Computed values

When benzaldehyde adsorbed on amorphous SiO2 film surface with an areal OH density of 4.1/nm² (1.45 nm² supercell) is calculated with r2SCAN+rVV10 (remark: one patch of a glass that a learned potential made; the slab has a lower form), the change in the cell's dipole moment on adsorption (positive if its positive end points outward) is -0.08 e Å, the zero-point correction to the adsorption energy is 0.08 eV and the harmonic entropy of adsorption (250 °C, 1 bar) is -199 J/(mol K).

When diethyl sulfide adsorbed on amorphous HfO2 with 6.7 OH per nm² (1.19 nm² cell) is calculated with r2SCAN+rVV10 (remark: one patch of a glass that a learned potential made), the change in the cell's dipole moment on adsorption (positive if its positive end points outward) is 0.19 e Å, the zero-point correction to the adsorption energy is 0.03 eV and the harmonic entropy of adsorption (250 °C, 1 bar) is -167 J/(mol K).

When Ge2H6 adsorbed on NH2/NH-terminated amorphous Si3N4 (4.3 NH2/nm², 4.3 NH/nm²) (1.16 nm² supercell) is calculated with r2SCAN+rVV10 (remark: one patch of a glass that a learned potential made; the slab has a lower form), the change in the cell's dipole moment on adsorption (positive if its positive end points outward) is -0.24 e Å, the zero-point correction to the adsorption energy is 0.03 eV and the harmonic entropy of adsorption (250 °C, 1 bar) is -152 J/(mol K).

When aniline adsorbed on OH-terminated 4H-SiC(0001) (one OH per surface Si atom) (0.98 nm² supercell) is calculated with r2SCAN+rVV10 (remark: on the hexagonally stacked one of this polytype's two terraces), the change in the cell's dipole moment on adsorption (positive if its positive end points outward) is 0.26 e Å, the zero-point correction to the adsorption energy is 0.03 eV and the harmonic entropy of adsorption (250 °C, 1 bar) is -169 J/(mol K).